Calculated properties

Q: What does r2SCAN shifted to the HSE06 gap give for CsNaCeO3 (space group P21/m)?
A: The photon energy at which the direct absorption coefficient reaches 1 μm⁻¹ is 4.38 eV, the calculated offset of the absorption onset above the band gap is 0.20 eV, the photon energy at which the direct absorption coefficient reaches 10 μm⁻¹ is 4.62 eV, the direct absorption coefficient at 589 nm is 0.00 per μm and the theoretical maximum power conversion efficiency of a 0.5 μm thick solar cell from direct absorption is 0.0 %.

Q: What does r2SCAN shifted to the HSE06 gap give for NaBiB₂O₅ (space group C2)?
A: The photon energy at which the direct absorption coefficient reaches 1 μm⁻¹ is 5.48 eV, the calculated offset of the absorption onset above the band gap is 0.04 eV, the photon energy at which the direct absorption coefficient reaches 10 μm⁻¹ is 5.78 eV, the direct absorption coefficient at 589 nm is 0.00 per μm and the theoretical maximum power conversion efficiency of a 0.5 μm thick solar cell from direct absorption is 0.0 %.

Q: What does r2SCAN+rVV10 shifted to the HSE06 gap give for Cu(NO₃)₂ (copper(II) nitrate) (space group P1̄)?
A: The photon energy at which the direct absorption coefficient reaches 1 μm⁻¹ is 3.47 eV, the calculated offset of the absorption onset above the band gap is 0.12 eV, the photon energy at which the direct absorption coefficient reaches 10 μm⁻¹ is 4.49 eV, the direct absorption coefficient at 589 nm is 0.00 per μm and the theoretical maximum power conversion efficiency of a 0.5 μm thick solar cell from direct absorption is 1.2 %.

Task: estimate the r2SCAN+rVV10 shifted to the HSE06 gap result for C₃₀H₂₈N₂NiS₄ (space group P1̄).
Answer: photon energy at which the direct absorption coefficient reaches 1 μm⁻¹ 3.86 eV, calculated offset of the absorption onset above the band gap 0.25 eV, photon energy at which the direct absorption coefficient reaches 10 μm⁻¹ 3.94 eV, direct absorption coefficient at 589 nm 0.00 per μm and theoretical maximum power conversion efficiency of a 0.5 μm thick solar cell from direct absorption 0.4 %

Task: estimate the r2SCAN shifted to the HSE06 gap result for Ba₂EuTaO₆ (space group R3̄).
Answer: photon energy at which the direct absorption coefficient reaches 1 μm⁻¹ 3.83 eV, calculated offset of the absorption onset above the band gap 0.15 eV, photon energy at which the direct absorption coefficient reaches 10 μm⁻¹ 3.86 eV, direct absorption coefficient at 589 nm 0.00 per μm and theoretical maximum power conversion efficiency of a 0.5 μm thick solar cell from direct absorption 0.2 %

Task: estimate the r2SCAN shifted to the HSE06 gap result for Na₅ErMo₄O₁₆ (space group I4₁/a) (remark: 4f levels left out).
Answer: photon energy at which the direct absorption coefficient reaches 1 μm⁻¹ 5.42 eV, calculated offset of the absorption onset above the band gap 0.10 eV, photon energy at which the direct absorption coefficient reaches 10 μm⁻¹ 5.55 eV, direct absorption coefficient at 589 nm 0.00 per μm and theoretical maximum power conversion efficiency of a 0.5 μm thick solar cell from direct absorption 0.0 %

Q: What does r2SCAN shifted to the HSE06 gap give for HfZrO₄ (HZO) (space group P2₁)?
A: The photon energy at which the direct absorption coefficient reaches 1 μm⁻¹ is 6.01 eV, the calculated offset of the absorption onset above the band gap is 0.30 eV, the photon energy at which the direct absorption coefficient reaches 10 μm⁻¹ is 6.26 eV, the direct absorption coefficient at 589 nm is 0.00 per μm and the theoretical maximum power conversion efficiency of a 0.5 μm thick solar cell from direct absorption is 0.0 %.

Task: estimate the r2SCAN+rVV10 shifted to the HSE06 gap result for NH₃BH₃ (ammonia borane) (space group Cmc2₁).
Answer: photon energy at which the direct absorption coefficient reaches 1 μm⁻¹ 7.76 eV, calculated offset of the absorption onset above the band gap 0.34 eV, photon energy at which the direct absorption coefficient reaches 10 μm⁻¹ 8.29 eV, direct absorption coefficient at 589 nm 0.00 per μm and theoretical maximum power conversion efficiency of a 0.5 μm thick solar cell from direct absorption 0.0 %

Q: What does r2SCAN+rVV10 shifted to the HSE06 gap give for Cs₄SnO₄ (space group P2₁/c)?
A: The photon energy at which the direct absorption coefficient reaches 1 μm⁻¹ is 4.43 eV, the calculated offset of the absorption onset above the band gap is 0.31 eV, the photon energy at which the direct absorption coefficient reaches 10 μm⁻¹ is 5.09 eV, the direct absorption coefficient at 589 nm is 0.00 per μm and the theoretical maximum power conversion efficiency of a 0.5 μm thick solar cell from direct absorption is 0.0 %.

Task: estimate the r2SCAN shifted to the HSE06 gap result for NaLi₆BiO₆ (space group R3̄m).
Answer: photon energy at which the direct absorption coefficient reaches 1 μm⁻¹ 3.64 eV, calculated offset of the absorption onset above the band gap 0.59 eV, photon energy at which the direct absorption coefficient reaches 10 μm⁻¹ 3.89 eV, direct absorption coefficient at 589 nm 0.00 per μm and theoretical maximum power conversion efficiency of a 0.5 μm thick solar cell from direct absorption 0.6 %

Task: estimate the r2SCAN shifted to the HSE06 gap result for RbTiSbO₄ (space group P2₁/m).
Answer: photon energy at which the direct absorption coefficient reaches 1 μm⁻¹ 4.38 eV, calculated offset of the absorption onset above the band gap 0.22 eV, photon energy at which the direct absorption coefficient reaches 10 μm⁻¹ 4.39 eV, direct absorption coefficient at 589 nm 0.00 per μm and theoretical maximum power conversion efficiency of a 0.5 μm thick solar cell from direct absorption 0.0 %

Q: What does r2SCAN shifted to the HSE06 gap give for BiGa₂BO₆ (space group C2/c)?
A: The photon energy at which the direct absorption coefficient reaches 1 μm⁻¹ is 4.82 eV, the calculated offset of the absorption onset above the band gap is 0.46 eV, the photon energy at which the direct absorption coefficient reaches 10 μm⁻¹ is 5.03 eV, the direct absorption coefficient at 589 nm is 0.00 per μm and the theoretical maximum power conversion efficiency of a 0.5 μm thick solar cell from direct absorption is 0.0 %.

Task: estimate the r2SCAN shifted to the HSE06 gap result for CsFeAlH₆ (space group P312).
Answer: photon energy at which the direct absorption coefficient reaches 1 μm⁻¹ 3.24 eV, calculated offset of the absorption onset above the band gap 0.27 eV, photon energy at which the direct absorption coefficient reaches 10 μm⁻¹ 3.66 eV, direct absorption coefficient at 589 nm 0.00 per μm and theoretical maximum power conversion efficiency of a 0.5 μm thick solar cell from direct absorption 2.4 %

Task: estimate the r2SCAN shifted to the HSE06 gap result for Y(CO₃)F (yttrium fluorocarbonate) (space group P6̄2m).
Answer: photon energy at which the direct absorption coefficient reaches 1 μm⁻¹ 7.12 eV, calculated offset of the absorption onset above the band gap 0.50 eV, photon energy at which the direct absorption coefficient reaches 10 μm⁻¹ 7.88 eV, direct absorption coefficient at 589 nm 0.00 per μm and theoretical maximum power conversion efficiency of a 0.5 μm thick solar cell from direct absorption 0.0 %

Q: What does r2SCAN shifted to the HSE06 gap give for clinopyroxene zinc metasilicate (space group C2/c)?
A: The photon energy at which the direct absorption coefficient reaches 1 μm⁻¹ is 6.12 eV, the calculated offset of the absorption onset above the band gap is 0.57 eV, the photon energy at which the direct absorption coefficient reaches 10 μm⁻¹ is 7.24 eV, the direct absorption coefficient at 589 nm is 0.00 per μm and the theoretical maximum power conversion efficiency of a 0.5 μm thick solar cell from direct absorption is 0.0 %.

Q: What does r2SCAN+rVV10 shifted to the HSE06 gap give for CsKIBr (space group R3m)?
A: The photon energy at which the direct absorption coefficient reaches 1 μm⁻¹ is 4.96 eV, the calculated offset of the absorption onset above the band gap is 0.06 eV, the photon energy at which the direct absorption coefficient reaches 10 μm⁻¹ is 5.75 eV, the direct absorption coefficient at 589 nm is 0.00 per μm and the theoretical maximum power conversion efficiency of a 0.5 μm thick solar cell from direct absorption is 0.0 %.